Simulation summary

We ran HSE on Ca2Mn3O8 (C2/m) (temperature: 300) (remark: without scattering by spins) and found that its lattice contribution to the thermal conductivity at 300 K, maximum over all directions (Boltzmann transport, HSE06) is 20.51 W/mK, its HSE06-BTE average κ_lat at 300 K with no isotope scattering is 16.62 W/mK, its BTE-calculated a-axis lattice thermal conductivity κ_L at T = 300 K at the HSE06 level is 12.35 W/mK, its b-axis lattice thermal conductivity at 300 K (HSE06, phonon BTE) is 17.20 W/mK and its HSE06 κ_ph(300 K) along the crystallographic c axis from the Peierls–Boltzmann equation is 20.44 W/mK.